Simulation summary

Q: What does LDA give for hexagonal KCdCO3Cl in P-6m2 (remark: doubtful)?
A: The hole eff. mass (directional harmonic avg.) is 5.315 m₀.

Q: What does rVV10 give for orthorhombic C2Cl4N3P in Cmcm (P = 1.5 GPa)?
A: The hole eff. mass (directional harmonic avg.) is 1.515 m₀.

Q: What does rVV10 give for monoclinic C6H6IP in P21/m ([010] axis strained uniaxially by -2.4%)?
A: The hole eff. mass (directional harmonic avg.) is 2.620 m₀, the ΔE vs. the undeformed cell is 0.476 meV/atom and the tension-positive uniaxial stress is -0.480 GPa.

Task: estimate the PBEsol result for trigonal La2Y3ScO9 in P3m1 (remark: doubtful).
Answer: hole eff. mass (directional harmonic avg.) 2.543 m₀

Q: What does TASK give for tetragonal BeNa2F4 in I-42m?
A: The hole eff. mass (directional harmonic avg.) is 4.572 m₀.

Task: estimate the LDA result for orthorhombic Li2GeS3 (lithium metathiogermanate) in Imm2.
Answer: hole eff. mass (directional harmonic avg.) 1.027 m₀

Q: What does PBEsol give for monoclinic Pb6SSe2Te3 in C2/m (remark: doubtful)?
A: The hole eff. mass (directional harmonic avg.) is 0.105 m₀.

Q: What does PBEsol+D3(BJ)+SOC give for trigonal Ca2AsI in P3m1 (remark: doubtful)?
A: The hole eff. mass (directional harmonic avg.) is 0.962 m₀.

Task: estimate the r²SCAN+rVV10 result for MgSn2I6 in C2/m (on the lattice of MgGe2I6).
Answer: hole eff. mass (directional harmonic avg.) 1.046 m₀

Task: estimate the r²SCAN+D3(BJ) result for tetragonal C4H12Br2CuN20 in P4nc.
Answer: hole eff. mass (directional harmonic avg.) 1.142 m₀, polycrystalline shear modulus in the Voigt-Reuss-Hill approximation 5.01 GPa, Young's modulus E in the Hill approximation 13.73 GPa, elastic tensor component C11 28.24 GPa, elastic tensor component C12 22.10 GPa and elastic tensor component C13 9.56 GPa

Task: estimate the mBEEF result for tetragonal XeF2 (xenon difluoride) in I4/mmm ([001] axis strained uniaxially by -0.75%).
Answer: hole eff. mass (directional harmonic avg.) 2.015 m₀

Task: estimate the r²SCAN result for WSnO4 in Pnna (+3% shear strain between [001] and [100]).
Answer: hole eff. mass (directional harmonic avg.) 1.721 m₀, ΔE vs. the undeformed cell 1.240 meV/atom and shearing stress (τ) 0.980 GPa

Q: What does LDA give for hexagonal BP (boron phosphide) in P63/mmc (+1.5% (0001) biaxial strain, out-of-plane dimension fixed)?
A: The hole eff. mass (directional harmonic avg.) is 0.335 m₀.

Task: estimate the WC result for rhombohedral Pb2CaB6O12 in R-3.
Answer: hole eff. mass (directional harmonic avg.) 1.737 m₀

Task: estimate the r²SCAN result for monoclinic La2Nb2SiO9 in C2/m (remark: doubtful).
Answer: hole eff. mass (directional harmonic avg.) 3.476 m₀

Q: What does r²SCAN give for orthorhombic Cs2KRbMg2Cd2Sb4 in Fmm2 (+2.4% strain along [100], no Poisson relaxation)?
A: The hole eff. mass (directional harmonic avg.) is 0.418 m₀, the ΔE vs. the undeformed cell is 2.981 meV/atom and the tension-positive uniaxial stress is 1.091 GPa.

Q: What does PBEsol give for rhombohedral NaRhS2 in R3m?
A: The hole eff. mass (directional harmonic avg.) is 1.429 m₀, the polycrystalline shear modulus in the Voigt-Reuss-Hill approximation is 28.38 GPa, the Young's modulus E in the Hill approximation is 75.37 GPa, the elastic tensor component C11 is 149.8 GPa and the elastic tensor component C12 is 56.22 GPa.

Task: estimate the PBEsol result for tetragonal Sr2SeTe in P4/nmm.
Answer: hole eff. mass (directional harmonic avg.) 0.544 m₀

Q: What does HSE06 give for monoclinic Sr2Pb2Mg2P2BiSb in Cm (remark: doubtful)?
A: The hole eff. mass (directional harmonic avg.) is 0.456 m₀.

Q: What does LDA give for rhombohedral KTlBr2 in R-3m?
A: The hole eff. mass (directional harmonic avg.) is 0.825 m₀, the polycrystalline shear modulus in the Voigt-Reuss-Hill approximation is 8.71 GPa, the Young's modulus E in the Hill approximation is 23.28 GPa, the elastic tensor component C11 is 34.86 GPa and the elastic tensor component C12 is 13.52 GPa.

Q: What does PBEsol give for orthorhombic Cu2MgCl4 in Aem2 (P = 1.5 GPa) (remark: doubtful)?
A: The hole eff. mass (directional harmonic avg.) is 1.570 m₀.

Task: estimate the r²SCAN result for monoclinic ZnPb2S2Se in C2.
Answer: hole eff. mass (directional harmonic avg.) 0.335 m₀

Task: estimate the r²SCAN result for hexagonal TlYbSe2 in P63/mmc (in the CsYbSe2 lattice) (remark: 4f levels left out).
Answer: hole eff. mass (directional harmonic avg.) 0.369 m₀

Task: estimate the TASK result for monoclinic Mg2PbSnS4 in P2/m.
Answer: hole eff. mass (directional harmonic avg.) 0.357 m₀

Q: What does PBEsol give for trigonal ScInAlN3 in P3m1?
A: The hole eff. mass (directional harmonic avg.) is 0.522 m₀.

Task: estimate the rev-vdW-DF2 result for triclinic Se2S in P1 (ε_biax = -3.6% in the (001) plane).
Answer: hole eff. mass (directional harmonic avg.) 0.585 m₀, ΔE vs. the undeformed cell 5.373 meV/atom and half-trace of the in-plane stress tensor (compression negative) -0.868 GPa

Task: estimate the LDA result for triclinic C14H16Cl2N2O6 in P-1 (P = 2 GPa) (remark: doubtful).
Answer: hole eff. mass (directional harmonic avg.) 3.695 m₀

Task: estimate the PBEsol result for BaLi4P2 in R-3m.
Answer: hole eff. mass (directional harmonic avg.) 0.460 m₀

Task: estimate the LMBJ result for tetragonal Na2TeO4 (sodium tellurate) in I4/mmm.
Answer: hole eff. mass (directional harmonic avg.) 2.977 m₀

Task: estimate the PBEsol result for In3Ga4P6As in R3m.
Answer: hole eff. mass (directional harmonic avg.) 0.163 m₀

Task: estimate the rVV10 result for Ne in Fm-3m (at 4.5 GPa) (remark: doubtful).
Answer: hole eff. mass (directional harmonic avg.) 3.363 m₀

Q: What does PBEsol give for a sheet of PbFBr (on the lattice of PbFI)?
A: The hole eff. mass (directional harmonic avg.) is 0.938 m₀.